DFT results

When Si(CH2OH)(OH)2-OSiH3 in water (starting species, no attack yet on the dash-marked bond) is calculated with B3LYP-D4/C-PCM, the Si-O bond distance (bond to the leaving group) is 1.628 Å.
When the second transition state in the aqueous cleavage of the Si-O bond of SiF3-OAl(OH)3⁻ (a cluster model of a silicate of Al) by acid hydrolysis with H3O⁺ (3 further explicit waters, etchant at 1 mol/L, associative path; at this point: H transfer) is calculated with B3LYP-D4/C-PCM, the Si-O bond distance (bond to the leaving group) is 1.688 Å and the magnitude of the unstable-mode frequency is 553 1/cm.